Compound  Space group  Case  Functional  Remark  Result  measured
ZrHf₂CN₂  Imm2  (001) in-plane biaxial strain of +2%  DFT (LDA)  -  density of states within about 0.2 eV of the Fermi level 0.266 states/eV per atom; energy relative to the unstrained cell 16.49 meV/atom; mean in-plane stress, positive in tension 11.14 GPa  -
BaSrFe4Se6  Amm2  no spin  DFT-PBE  -  density of states within about 0.4 eV of the Fermi level 0.810 states/eV per atom  -
AlGa₂ScO₆  R-3  R-3 configuration, 0% heteroatomic pairs  DFT (LDA)  doubtful: it includes the strain energy of another functional's geometry  formation energy -2.87 eV/atom  -
BaCO₃  Pnma  -  r2SCAN+D3(BJ)  doubtful: it includes the strain energy of another functional's geometry  formation energy -2.40 eV/atom  formation enthalpy -1213 kJ/mol (witherite)